Computed values

r2SCAN predicts that ScHfCoSi2 (scandium hafnium cobalt silicide) (C2/m) has a Weiss temperature θ_W of 113 K.

r2SCAN predicts that HfCuIn2 (P4/mmm) has a volume-normalised absorption cross-section of a small spherical particle in water over 400–700 nm of 13 μm²/μm³ and a volume-normalised absorption cross-section of a small spherical particle in water over 700–1350 nm of 6.2 μm²/μm³.

r²SCAN+rVV10 gives C12H17NO3S (P-1) a convex hull distance ΔE_hull of 169 meV atom⁻¹, an atomization energy per atom of 4.61 eV per atom and a theoretical density of 1.41 g cm⁻³.

r²SCAN+rVV10 predicts that RaAu2F12 (radium gold fluoride) (P-4m2) has a dE_g/dP of -119 meV/GPa, a computed ∂E_g/∂(ln V) of 2.11 eV, a computed V(∂E_g^dir/∂V) of 2.11 eV and a B of 17.8 GPa.